Computed values

When Ta3Ru2Al (P4/mmm) is calculated with GGA-PBEsol, the K0 is 202 GPa.

We ran r²SCAN on CrZrVHfN4 (Pmm2) and found that its K0 is 236 GPa.